Calculated properties

Si0.5Ge0.5(100) with OH on the Si end and H on the Ge end of each dimer, placed on alternate sides of the row, reaction MoO2Cl2 → MoOCl2(H)* + O* (in which the surface's Si-Ge bond parts, with what it took from the surface in brackets) at a full inhibitor layer of (dimethylamino)trimethylsilane (bound by SiMe3(NMe2) + H* → SiC3H9* + C2H7N; 3.3 per nm²), less one molecule per cell,, 1.22 nm² surface unit cell, gas-phase pressure of 10 Pa
functional: transition-state theory on optB88-vdW//r²SCAN+rVV10
remark: not checked against measurements; a structure isn't fully relaxed; from a constrained structure, not a true saddle; one random arrangement of the alloy; with estimated vibrations
decadic logarithm of the rate coefficient in s⁻¹ for reaction out of the adsorbed state at 400 °C: 2.2

amorphous SiO2 with 4.1 OH per nm², reaction Ru(tmm)(CO)3 → Ru(tmm)(CO)2* + CO (Ru(tmm)(CO)3 = tricarbonyl(trimethylenemethane)ruthenium) at a full inhibitor layer of (dimethylamino)dimethyl(octyl)silane (bound by SiMe2(nOct)(NMe2) + H* → SiC10H23* + C2H7N; 2.8 per nm²), less one molecule per cell,, 1.45 nm² cell
functional: ωB97M-V//r²SCAN+rVV10
remark: not checked against measurements; an unconfirmed saddle; one patch of a glass that a learned potential made; the reference layer relaxed to a lower form; the slab has a lower form
energy of the transition state with respect to the separated reactants: 0.98 eV
transition-state energy relative to the adsorbed state: 1.77 eV
ΔETS, inhibited minus uninhibited surface, each at its best site: 0.14 eV

Ru(0001) with a (2×2) overlayer of 0.25 ML O in hcp hollow sites, reaction MoCl5 → MoCl4* + Cl* at a full inhibitor layer of (dimethylamino)trimethylsilane (bound by SiMe3(NMe2) → SiC3H9* + C2H6N*; 1.1 per nm²), 1.76 nm² surface unit cell, gas-phase pressure of 10 Pa
functional: transition-state theory on optB88-vdW//r²SCAN+rVV10
remark: not checked against measurements; the inhibitors move aside, over an unknown barrier; with estimated vibrations
Arrhenius activation energy of the surface reaction starting from the adsorbed state at 400 °C: 0.46 eV
decadic logarithm of the rate coefficient in s⁻¹ for reaction out of the adsorbed state at 400 °C: 9.7
log10 of the backward rate constant (s⁻¹) at 400 °C: 6.9
base-10 logarithm of the per-site forward rate in s⁻¹ at 400 °C, assuming no reverse reaction: 4.1

Mo (110), bare, reaction C2H5O* → C2H4 + OH* at a full inhibitor layer of ethanol (bound by EtOH → C2H5O* + ½ H2; 5.9 per nm²), 1.54 nm² surface unit cell
functional: transition-state theory on r²SCAN+rVV10
remark: this method missed its lab check on layers' densities and losses; the reference surface relaxed to a lower form; with estimated vibrations
log₁₀(Af/s⁻¹) at 250 °C: 13.3
log10 of the forward rate constant in s⁻¹ at 250 °C: 4.9